DFT results

rock-salt LaS
functional: DFT (PBE)
density of states within about 0.2 eV of the Fermi energy: 0.588 states/eV per atom
mean Fermi velocity ⟨vF⟩: 6.770 10⁵ m/s
GH: 40.54 GPa
VRH Young's modulus: 104.2 GPa
elastic constant C11: 193.9 GPa
elastic constant C12: 24.54 GPa